Computed values

[TM] Mg2La2Ag3AuGa2 (C2) (remark: doubtful: the cell isn't fully relaxed): mean density of states in a window of roughly ±0.2 eV centred on EF = 0.620 states/eV per atom